Simulation summary

- rhombohedral Mg2Al3InSe8 (R-3m): r²SCAN+D3(BJ) (remark: doubtful: it includes the strain energy of another functional's geometry) ΔE_mix vs. Fd-3m MgAl2Se4 and Fd-3m MgIn2Se4 10.46 meV atom⁻¹